r2SCAN run on amorphous InGaZnO4 (cooled at 3 K/ps), Zn atom (bonded to 5 O and 1 H; to 5 O without the defect; 1.82 Å from the defect) at interstitial H (charge -1; as H on metal; nearest metals Zn at 1.6 Å, Zn at 1.8 Å, Ga at 3.0 Å, Zn at 3.4 Å and Zn at 3.4 Å) (remark: not checked against measurements; a learned potential made the glass; usually not the lowest form at this charge; includes a lasting rearrangement of the glass; without the cell's charged background, about 0.2 eV higher per unit of positive charge; with the core hole its sign may differ) finished: initial-state contribution to the Zn 1s binding energy shift from the average over Zn atoms in the defect-free film = 0.02 eV, Zn 1s binding energy shift in the initial-state approximation, relative to the same atom without the defect = 0.11 eV
HSE06 run on Sc3P [No. 62], structure optimized with r2SCAN, axes chosen so that b > a > c finished: ballistic conductance per unit area across the (111) plane = 0.0933 ×10¹⁵ S/m²
r2SCAN + Boltzmann transport with a constant mean free path run on V2H (divanadium hydride) [No. 141], at the r2SCAN equilibrium geometry (remark: this method missed its lab check) finished: low-field ordinary Hall constant at 295 K for a field applied along the a direction (positive if hole-like) = 1.54 ×10⁻¹⁰ m³/C, 295 K low-field ordinary Hall coefficient (B along c, electrons negative, holes positive) = 1.44 ×10⁻¹⁰ m³/C, direction-averaged initial slope dρ_H/dB of the ordinary Hall resistivity at 295 K (negative if electron-like) = 1.51 ×10⁻¹⁰ m³/C
LDA run on anatase cell of 12 TiO2 units in which gallium replaces 2 of the titanium atoms and 1 oxygen atom is missing, most favorable arrangement found, no external stress (remark: the same calculation in r2SCAN+rVV10 missed its lab check; these methods wrongly put other TiO2 phases below rutile) finished: total-energy difference (this phase minus rutile) = -32.2 meV per formula unit
HSE06 run on Si_3≡Si• defect near the interface of SiO2 on Si-strained Si0.75Ge0.25(001), depth in Si0.75Ge0.25 = 0.8 Å, relative to interface 2 (remark: one site in one model; this method failed its lab check on Si and SiC) finished: Hubbard U of the defect level, U_eff, with q = 0 as the middle charge state = 0.99 eV
PBEsol ΔSCF on r2SCAN geometries run on HfSiO4 (hafnium orthosilicate) [No. 141], Sn_Hf defect, charge -2, atom: Sn with 8 O at 2.31 to 2.51 Å, part of the defect (remark: such values missed their lab check, which had only other elements) finished: Sn 3d XPS chemical shift vs. Sn on the Hf site (q = 0) = -3.14 eV
r2SCAN ΔSCF run on amorphous mixed oxide of indium, gallium and zinc in the atomic proportions 2:1:3, metal with a share of the trapped electrons at an O vacancy holding one H (charge -1; with two electrons trapped on metals) (remark: not checked against measurements; a learned potential made the glass; without the cell's charged background, about 0.2 eV higher per unit of positive charge; some sites may ionize in a larger cell; some sites include a lasting rearrangement of the glass; most sites are probably less stable than at charge +1) finished: In 3d XPS binding-energy shift from the element's average in the defect-free film (mean over 8 In-occupied sites) = -0.20 eV, In 3d XPS binding-energy shift from the element's average in the defect-free film (lowest of 8 sites occupied by In) = -0.43 eV, In 3d binding energy minus its mean over In atoms in the defect-free film, highest of 8 sites where the atom in question is In = 0.09 eV
harmonic transition-state theory on RPBE//rev-vdW-DF2 run on surface reaction SiH2OC(CF3)(CHC(CF3)(O))(ads) → hfac(ads) + SiH2(ads) on Ir(211), hfac: hexafluoroacetylacetonate (remark: a pose with a barely broken bond is lower) finished: log10(k_1/s⁻¹), forward step, T = 200 °C = 2.3, log10(k_1/s⁻¹), forward step, T = 300 °C = 4.2, log10(k_1/s⁻¹), forward step, T = 400 °C = 5.6
RPBE on r2SCAN+rVV10 geometries run on single Mn atom on freestanding pristine monolayer 1T-TiS2 (remark: not checked against measurements) finished: energy barrier for passing through the monolayer from the landing site = 2.02 eV
LDA on r2SCAN+rVV10 geometries run on vacuum-separated ZrO2 (100) slab containing 8 cation planes and constructed from the tetragonal structure (space group P42/nmc), 5 adsorbed H2O per face per 37 Å² surface unit cell, indices based on a 3.6 × 3.6 × 5.2 Å unit cell (remark: the same calculation in r2SCAN+rVV10 missed its lab check; rough, as the bare film leaves this phase) finished: reaction energy per H2O taken up by the bare film (negative if exothermic) = -1.362 eV
r2SCAN+rVV10 run on glassy GaF3, reaction Ga(CH3)* + 2 F* → Ga vacancy + GaF2(CH3)(g) at a top Ga atom (originally bonded to 5 F), cell area 1.39 nm² (remark: not checked against measurements; one site of one small amorphous model) finished: E_des(etch product) = 3.23 eV
ωB97M-V//ωB97X-D3(BJ) run on gaseous C6H6NO (SMILES Nc1ccc([O])cc1) (remark: not checked against measurements) finished: electron affinity E(optimized neutral) − E(optimized anion) = 1.66 eV
binary-encounter-Bethe (BEB) theory on Hartree-Fock orbitals with an ωB97M-V threshold run on gaseous SiMeBr3, name: tribromo(methyl)silane (remark: not checked against measurements) finished: electron-impact ionization rate constant (Maxwellian EEDF, T_e = 2 eV) = 3.6e-16 m³/s, electron-impact ionization rate constant (Maxwellian EEDF, T_e = 3 eV) = 3.4e-15 m³/s, electron-impact ionization rate constant (Maxwellian EEDF, T_e = 5 eV) = 2.4e-14 m³/s, electron-impact ionization rate constant (Maxwellian EEDF, T_e = 10 eV) = 1.2e-13 m³/s
PBE0-D3(BJ) run on gas-phase reaction ScCp2(NCO) → ScCp2 + NCO finished: Sc-N internuclear distance to the outgoing ligand in the undissociated reactant = 2.039 Å, Wiberg-Mayer bond order to the leaving group (total) = 0.67, relaxed bond stiffness (inverse compliance) of the bond being cleaved = 213 N/m, sum of Bader atomic charges over the leaving ligand in the reactant = -0.77 e, electronic dissociation energy with fragments kept at their geometries in the reactant = 516 kJ/mol
r2SCAN molecular dynamics run on (0001) graphite surface, one impact of a neutral 14 eV Ar atom, 45° off normal, 0 K slab, initial line of flight 2.00 and 1.01 Å from two outermost-layer C atoms (remark: not checked against measurements; one trajectory, not a mean) finished: number of ruptured substrate bonds in the final configuration = 0.00
r2SCAN+rVV10 run on amorphous Si3N4 with 4.3×10¹⁴ cm⁻² NH2 and 4.3×10¹⁴ cm⁻² NH, reaction N-H* + Ru(tmm)(CO)3 → N-Ru(CO)3(tmm·H)* (Ru(tmm)(CO)3 = tricarbonyl(trimethylenemethane)ruthenium) at a full inhibitor layer of dichlorodimethylsilane (bound by SiMe2Cl2 + H* → SiC2H6Cl* + HCl; 2.6 per nm²), supercell area of 1.16 nm² (remark: not checked against measurements; from a constrained structure, not a true saddle; its edge-sharing tetrahedra may be unusually reactive; one patch of a glass that a learned potential made; the slab has a lower form) finished: transition-state energy relative to the separated reactants = 2.08 eV, E_a from the adsorbed state = 2.63 eV, change in transition-state energy on inhibition, inhibited minus uninhibited, most favourable site on each surface = 1.71 eV